DFT results

Compound	Space group	Method	Remark	E_form [eV/atom]
Sc9Hf2Zr	Immm	MACE-MPA-0 (machine-learned potential)	-	0.1
ordered Rb2Se0.5Te0.5	P4/mmm	PET-MAD-S 1.6 (machine-learned potential)	-	-1.2
ordered AlTe0.5Se0.5	P-6m2	DFT (LDA)	-	-0.5
ScGeS	P4/nmm	optB88-vdW	-	-1.3
Ti2NbGeSi5	C2	PET-MAD-S 1.6 (machine-learned potential)	-	-0.5
Zn2Cu3Ge	R-3m	DFT-HSE06	doubtful: it includes the strain energy of another functional's geometry	0.0
CdZn7S5Se3	P3m1	DFT-PBEsol	-	-0.7
K2CdSiS3Te	Cm	DFT-PBEsol	-	-0.8
Ti3S3Se2Te	P3m1	SevenNet-l3i5 (machine-learned potential)	doubtful: it includes the strain energy of another functional's geometry	-1.1
Sc4In2N	I4/mmm	DFT (LDA)	doubtful: it includes the strain energy of another functional's geometry	-0.9
Mo2Ru4CuAl	R-3m	DFT-HSE06	-	-0.3
Ti2NbPd	Fm-3m	DFT-HSE06	-	-0.2
Zr8HfTiGa2	I4/mmm	optPBE-vdW	doubtful: it includes the strain energy of another functional's geometry	-0.1
PdGe2	Pnnm	DFT-PBEsol	-	-0.3
KNaN2Cl	C2/m	vdW-DF3-opt2	-	-0.9
SrMgS2O8	R-3	DFT (LDA)	doubtful: it includes the strain energy of another functional's geometry	-2.5
Hf2ZnN	Cmcm	mBEEF	doubtful: it includes the strain energy of another functional's geometry	-1.1
CaSc2ZrO6	R-3	DFT-PBEsol	-	-3.4
In2Al2P3Sb	Pmm2	rev-vdW-DF2	doubtful: it includes the strain energy of another functional's geometry	-0.3
Cd4Cu4As3P	I4mm	DFT-r2SCAN	-	0.0
LiSr2NS	P4/mmm	DFT-PBEsol	-	-1.2
Nb2Mo4IrPt	Pm	DFT-r2SCAN	-	-0.2
CaLaZnCu	P3m1	DFT-HSE06	-	-0.1
NaTl4Br3I2	C2/m	DFT-HSE06	-	-1.0
Rb2Cu2HfS4	C222	DFT-r2SCAN	-	-1.3
In2Ga2STe3	P3m1	HSE06+D3(BJ)	-	-0.4
BaBeSi	Pnma	DFT-PBEsol	-	-0.2
BaMgSe2	P63/mmc	MACE-MPA-0 (machine-learned potential)	-	-1.5
CsBeAs	P-6m2	r2SCAN+rVV10	-	-0.5
TiMoGe2	Imm2	BEEF-vdW	-	-0.1
Pb4ZnS4Te	Imm2	GAM	-	-0.3
Rh6Cu3SnSi2	Immm	r2SCAN+SOC	doubtful: it includes the strain energy of another functional's geometry	-0.5